Compound & Symmetry & Theory & Volume [Å³/atom] \\
\hline
cadmium nickel oxide CdNiO₂ & Pmmm, #47 & DFT (r2SCAN) & 11.3 \\